Calculations on Hf<sub>2</sub>SSe<sub>2</sub>Te (Cm) with PBE+D3(BJ) yield a formation energy of -1.29 eV atom⁻¹.

Calculations on Mg2Co3Cu3C2 (P-4m2) with PBEsol yield a formation energy of 0.07 eV atom⁻¹.

With PET-OMat-S (machine-learned potential), we obtain for Pb3STe2 (Cmcm) a formation energy of -0.42 eV atom⁻¹.

Calculations on InGaSSe (P-6m2) with r2SCAN+D3(BJ) yield a formation energy of -0.72 eV atom⁻¹.

Calculations on HgCdSSe (R3m) with PBEsol (remark: doubtful: it includes the strain energy of another functional's geometry) yield a formation energy of -0.38 eV atom⁻¹.

Calculations on cubic perovskite MnKF<sub>3</sub> (Pm-3m) with PBEsol yield a formation energy of -2.54 eV atom⁻¹.

Calculations on NaAsNCl (R3m) with r²SCAN yield a formation energy of -0.40 eV atom⁻¹.

With PBE, we obtain for NbBiMg<sub>2</sub>N<sub>4</sub> (I-4m2) a formation energy of -0.48 eV atom⁻¹.

Calculations on NiPtFe<sub>2</sub> (R-3m) with r²SCAN (remark: doubtful: it includes the strain energy of another functional's geometry) yield a formation energy of -0.04 eV atom⁻¹.

Calculations on MgPbSe<sub>2</sub> (R-3m) with PBEsol yield a formation energy of -0.87 eV atom⁻¹.

With PBE+U, we obtain for MoNiCa<sub>4</sub>O<sub>8</sub> (Cmmm) a formation energy of -2.67 eV atom⁻¹.

With revTPSS, we obtain for ZrHf<sub>3</sub>O<sub>8</sub> (P-1) (remark: doubtful: it includes the strain energy of another functional's geometry) a formation energy of -3.50 eV atom⁻¹.

With PBE+U, we obtain for Gd2Ni3In9 (Cmcm) a formation energy of -0.24 eV atom⁻¹.

With PET-OMAD-S+D3(BJ) (machine-learned potential), we obtain for ZrHf<sub>3</sub>S<sub>5</sub>Se<sub>3</sub> (Pm) a formation energy of -1.56 eV atom⁻¹.

With PBEsol, we obtain for Au3Ag5Sn8 (Pm) a formation energy of -0.10 eV atom⁻¹.

With rSCAN, we obtain for Na<sub>6</sub>NP (P-6m2) (remark: doubtful: it includes the strain energy of another functional's geometry) a formation energy of -0.06 eV atom⁻¹.